Calculated properties

Ba<sub>2</sub>ZrS<sub>2</sub>Te<sub>2</sub> (space group I4/mmm, #139), Te<sub>i</sub><sup>×</sup>, 35-atom cell, from the pure elements; PET-OMat-S (machine-learned potential); formation energy 1.34 eV
HgZn7Se8 (space group Pm), neutral Se vacancy (site 5 of 8), 32-atom cell, from the pure elements; PET-MAD-S 1.6 (machine-learned potential); formation energy 2.40 eV